Calculated properties

Y lattice sites left vacant at random in cubic Al2Y (Fd-3m) (18% of Y sites, equivalent to 5.9 per 100 total lattice sites) was studied in GGA-PBEsol, where its typical spacing from one yttrium atom to the closest other yttrium atom equals 3.40 Å, its typical distance d(Y–Al) to the closest Al atom equals 3.14 Å and its typical spacing from one aluminum atom to the closest other aluminum atom equals 2.72 Å.